Simulation summary

formula; symmetry; functional; lowest optical phonon at the zone centre (negative if imaginary) [cm⁻¹]
La3AsS2; Immm; DFT-PBEsol; 91.34